{"formula": "Sr₃Fe₂B₄C₄AsP", "sg": "Pcca, no. 54", "xc": "PBEsol+DMFT at 600 K with a fixed double counting, paramagnetic", "paramagnet's gap by DMFT [eV]": 0.0, "mass enhancement by DMFT": 2.43, "electronic heat capacity coefficient γ by DMFT, per formula unit [mJ/(mol K²)]": 22.3, "largest instantaneous local moment along one axis by DMFT [μB]": 2.18, "paramagnet's largest lasting local moment along one axis by DMFT [μB]": 1.31}
{"formula": "L12 NiPt3", "sg": "Pm-3m", "xc": "PBEsol+DMFT at 600 K with a fixed double counting, paramagnetic", "paramagnet's gap by DMFT [eV]": 0.0, "mass enhancement by DMFT": 1.65, "electronic heat capacity coefficient γ by DMFT, per formula unit [mJ/(mol K²)]": 28.2, "largest instantaneous local moment along one axis by DMFT [μB]": 1.08, "paramagnet's largest lasting local moment along one axis by DMFT [μB]": 0.46}
{"formula": "Fe₉ZnAl₁₇", "sg": "I4mm, no. 107", "case": "double counting: fixed, bands: r2scan, kelvin: 600", "xc": "r²SCAN+DMFT at 600 K with a fixed double counting, paramagnetic", "paramagnet's gap by DMFT [eV]": 0.0, "mass enhancement by DMFT": 1.11, "electronic heat capacity coefficient γ by DMFT, per formula unit [mJ/(mol K²)]": 15.9, "paramagnet's largest lasting local moment along one axis by DMFT [μB]": 0.09, "largest instantaneous local moment along one axis by DMFT [μB]": 1.55}
{"formula": "Ti₁₂MnAl₃", "sg": "P6̄m2, no. 187", "case": "j: 0.55, double counting: fixed, bands: pbesol, kelvin: 600", "xc": "PBEsol+DMFT at 600 K with J = 0.55 eV and a fixed double counting, paramagnetic", "paramagnet's gap by DMFT [eV]": 0.0, "mass enhancement by DMFT": 1.42, "electronic heat capacity coefficient γ by DMFT, per formula unit [mJ/(mol K²)]": 67.1, "paramagnet's largest lasting local moment along one axis by DMFT [μB]": 1.43, "largest instantaneous local moment along one axis by DMFT [μB]": 2.43}
{"formula": "MgCo₄NiSi₂", "sg": "P4/mmm, no. 123", "case": "double counting: fixed, bands: pbesol, kelvin: 600", "xc": "PBEsol+DMFT at 600 K with a fixed double counting, paramagnetic", "paramagnet's gap by DMFT [eV]": 0.0, "mass enhancement by DMFT": 1.65, "electronic heat capacity coefficient γ by DMFT, per formula unit [mJ/(mol K²)]": 39.7, "paramagnet's largest lasting local moment along one axis by DMFT [μB]": 0.24, "largest instantaneous local moment along one axis by DMFT [μB]": 1.36}
{"formula": "Rb₃TlCu₂Ti₃Se₈", "sg": "R3̄m, no. 166", "case": "double counting: fixed, bands: pbesol, kelvin: 600", "xc": "PBEsol+DMFT at 600 K with a fixed double counting, paramagnetic", "paramagnet's gap by DMFT [eV]": 0.0, "mass enhancement by DMFT": 1.66, "electronic heat capacity coefficient γ by DMFT, per formula unit [mJ/(mol K²)]": 46.3, "paramagnet's largest lasting local moment along one axis by DMFT [μB]": 0.55, "largest instantaneous local moment along one axis by DMFT [μB]": 1.53}
{"formula": "Fe4CoRh3", "sg": "Im-3m", "case": "double counting: fixed, bands: r2scan, kelvin: 600", "xc": "r²SCAN+DMFT at 600 K with a fixed double counting, paramagnetic", "paramagnet's gap by DMFT [eV]": 0.0, "paramagnet's largest lasting local moment along one axis by DMFT [μB]": 2.70, "largest instantaneous local moment along one axis by DMFT [μB]": 2.89}
{"formula": "Mn₄Fe₃Se₈", "sg": "P3̄m1, no. 164", "case": "double counting: fixed, bands: pbesol, kelvin: 600", "xc": "PBEsol+DMFT at 600 K with a fixed double counting, paramagnetic", "paramagnet's gap by DMFT [eV]": 0.0, "paramagnet's largest lasting local moment along one axis by DMFT [μB]": 4.18, "largest instantaneous local moment along one axis by DMFT [μB]": 4.26}
{"formula": "Co₄Ni₄Pd", "sg": "I4/mmm, no. 139", "case": "j: 0.44, double counting: fixed, bands: r2scan, kelvin: 300", "xc": "r²SCAN+DMFT at 300 K with J = 0.44 eV and a fixed double counting, paramagnetic", "paramagnet's gap by DMFT [eV]": 0.0, "paramagnet's largest lasting local moment along one axis by DMFT [μB]": 0.39, "largest instantaneous local moment along one axis by DMFT [μB]": 1.44}
{"formula": "NbFe₂", "sg": "Fd3̄m, no. 227", "case": "j: 0.41, double counting: fixed, bands: pbesol, kelvin: 600", "xc": "PBEsol+DMFT at 600 K with J = 0.41 eV and a fixed double counting, paramagnetic", "paramagnet's gap by DMFT [eV]": 0.0, "mass enhancement by DMFT": 1.46, "electronic heat capacity coefficient γ by DMFT, per formula unit [mJ/(mol K²)]": 19.5, "paramagnet's largest lasting local moment along one axis by DMFT [μB]": 0.35, "largest instantaneous local moment along one axis by DMFT [μB]": 1.73}
{"formula": "ZrMnFe", "sg": "Amm2, no. 38", "case": "double counting: fixed, kelvin: 600", "xc": "PBEsol+DMFT at 600 K with a fixed double counting, paramagnetic", "paramagnet's gap by DMFT [eV]": 0.0, "mass enhancement by DMFT": 2.60, "electronic heat capacity coefficient γ by DMFT, per formula unit [mJ/(mol K²)]": 43.1, "lasting local moment by DMFT [μB]": 1.90, "instantaneous local moment by DMFT [μB]": 2.71}
{"formula": "Na₂CaLaV₄O₁₀F₂", "sg": "Pm, no. 6", "case": "double counting: fixed, bands: r2scan, kelvin: 600", "xc": "r²SCAN+DMFT at 600 K with a fixed double counting, paramagnetic", "paramagnet's gap by DMFT [eV]": 0.0, "paramagnet's largest lasting local moment along one axis by DMFT [μB]": 0.82, "largest instantaneous local moment along one axis by DMFT [μB]": 1.67}